Calculated properties

Within HSE06 + transition-state theory with a kT/h prefactor, a threefold-coordinated Si atom with one dangling bond and three Si neighbours, near the interface between HfSiO4 and Si(001) (0.5 Å into the Si from interface 2, the lower (001) face of Si against HfSiO4, total charge 0, reaction: Si• + HF → Si-F + H) (remark: one path at one site in one model; the released atom ends up bonded, not free; not checked against measurements) is found to have a log10(k_forward [s⁻¹]), ZPE included, at 125 °C of -2.9, a log10(k_forward [s⁻¹]), ZPE included, at 400 °C of 3.8, a log10 of the ZPE-corrected reverse rate constant in s⁻¹ at 125 °C of -6.7 and a log10 of the ZPE-corrected reverse rate constant in s⁻¹ at 400 °C of 1.5.

an O vacancy near the interface of SiO2 deposited on the polar faces of Al0.25Ga0.75N (3.0 Å into the amorphous SiO2 from interface 1, the metal face, (0001), of Al0.25Ga0.75N against SiO2, total charge 0, reaction: Si-Si + H2 → Si-H + H-Si) was studied in RPBE + transition-state theory with a kT/h prefactor (remark: one path at one site in one model; not checked against measurements), where its log10(k_forward [s⁻¹]), ZPE included, at 125 °C equals 5.4, its log10(k_forward [s⁻¹]), ZPE included, at 400 °C equals 8.7, its log10 of the ZPE-corrected reverse rate constant in s⁻¹ at 125 °C equals -5.5 and its log10 of the ZPE-corrected reverse rate constant in s⁻¹ at 400 °C equals 2.3.